First-principles data

AgMg in R-3m, #166 was studied in GGA-PBE, where its DOS near EF (about ±0.4 eV) equals 0.318 states/eV per atom.
LaO4Ta(010) in P2/c, #13 (5.7 Å film) was studied in r2SCAN meta-GGA, where its valence band maximum below the vacuum level equals 7.09 eV.
The (010) surface of Ta2O5 in Cmmm (6.5 Å film) was studied in SevenNet-l3i5 (machine-learned potential), where its surface energy σ equals 0.70 J/m².
Within RPBE, Ge5Si3 in P3m1 is found to have a computed widest band gap in the vicinity of the Fermi level of 0.405 eV and a computed energy gap between occupied and unoccupied states of 0.405 eV.
Within SCAN, neutral V_Co in Co3NiSi8 in Pm-3m, #221 (24-atom cell, from the pure elements) (remark: doubtful: it includes the strain energy of another functional's geometry) is found to have a formation enthalpy of 2.88 eV.
Fe_Co (next to 4 Co) in Cr23C6-type B6Co23 (1 in 23) was studied in GGA-PBEsol, where its unit cell dimension a equals 10.27 angstrom, its average nearest-neighbor distance at the 4-coordinate dopant site equals 2.327 angstrom and its ΔV_atom/V_atom equals 0.073 %.
Within PET-MAD-S 1.6 (machine-learned potential), AgCuIn4(100) in I422, #97 (10.1 Å film) is found to have a surface energy σ of 0.59 J/m².
Within MACE-MPA-0 (machine-learned potential), a neutral Mg vacancy (site 1 of 3) in MgZnO2 in P3m1 (36-atom cell, from the pure elements) is found to have a formation enthalpy of 6.96 eV.
Hf3S4(001) in C2/m, #12 (16.9 Å film) was studied in GGA-PBEsol (remark: doubtful: the run may have ended in a false, metastable or unconverged electronic or spin state), where its electron work function equals 3.86 eV.
C substituting for N (next to 6 In) in YIn3N4 in Pm-3m (12.5% C) was studied in GGA-PBE, where its DOS near EF (about ±0.4 eV) equals 0.280 states/eV per atom.
ordered Rb0.5K0.5LaTe2(010) in C2/m, #12 (7.1 Å film) was studied in GGA-PBE, where its surface energy σ equals 0.47 J/m².
Within LDA+SOC, Ga_In (7-fold site) in In7Pt3 in Im-3m, #229 (7.14% Ga) (remark: doubtful) is found to have a DOS near EF (about ±0.4 eV) of 0.306 states/eV per atom.